Compound & System & Method & Remark & Result \\
\hline
bilayer α-In$_{2}$Se$_{3}$-type In$_{2}$S$_{3}$ with both fourfold sides at the interface, sliding from AcBbA BcCaB to AcBbA CaAbC stacking & biaxial strain of +4%, stacking sequence read from the bottom up, capital letters denote anions & optB86b-vdW & not checked against measurements; this method probably binds layers somewhat too strongly; a change to the β form may be easier than sliding & barrier to relative in-plane translation of the layers 28.73 meV per unit cell; lateral sliding barrier divided by the in-plane cell area 2.035 meV/Å² \\
antiparallel CdI$_{2}$-type bilayer of ZnI$_{2}$ shearing from AbC AcB into AbC BaC stacking & stacking order: bottom → top, anions: uppercase & r²SCAN+rVV10 & not checked against measurements; rough, as the fitted sliding curve is poor & barrier to relative in-plane translation of the layers 13.86 meV per unit cell; lateral sliding barrier divided by the in-plane cell area 0.983 meV/Å² \\
a bilayer of MoSSe (S-Mo-Se from the bottom) on MoSSe (Se-Mo-S from the bottom) sliding from AbA BcB to AbA CaC stacking & under a vertical pressure of 2 GPa, sites lettered from the bottom, anions in capitals & rev-vdW-DF2 & not checked against measurements; sensitive to the choice of valence shells & barrier to relative in-plane translation of the layers 30.10 meV per unit cell; lateral sliding barrier divided by the in-plane cell area 3.336 meV/Å²; τ$_{max}$ for interlayer sliding 901 MPa \\